Simulation summary

RuPtP (space group F-43m) was studied in r2SCAN, where its elastic constant C44 equals 54.77 GPa, its Poisson's ratio (Hill average) equals 0.334, its longitudinal speed of sound in a polycrystal equals 5.518 km/s, its transverse speed of sound in a polycrystal equals 2.758 km/s and its elastic Debye temperature equals 378.4 K.

Within PET-OMat-S (machine-learned potential), Al7P2As2Sb3 (space group R3m) is found to have an elastic constant C44 of 29.61 GPa, a Poisson's ratio (Hill average) of 0.265, a Vickers hardness (empirical estimate) of 5.047 GPa, a longitudinal speed of sound in a polycrystal of 5.407 km/s, a transverse speed of sound in a polycrystal of 3.060 km/s and an elastic Debye temperature of 344.4 K.

Within PBEsol, CaLaAuIn (space group F-43m) is found to have an elastic constant C44 of 28.76 GPa, a Drude plasma energy (mean over directions) of 4.612 eV, a resistivity times mean free path, ρλ (mean over directions) of 13.27 10⁻¹⁶ Ω m², a Poisson's ratio (Hill average) of 0.347, a longitudinal speed of sound in a polycrystal of 3.276 km/s and a transverse speed of sound in a polycrystal of 1.587 km/s.

Within MACE-MPA-0 (machine-learned potential), Y3PdZn2 (space group P4/mmm) is found to have an elastic constant C44 of 35.42 GPa, a Poisson's ratio (Hill average) of 0.286, a longitudinal speed of sound in a polycrystal of 4.142 km/s, a transverse speed of sound in a polycrystal of 2.269 km/s and an elastic Debye temperature of 266.8 K.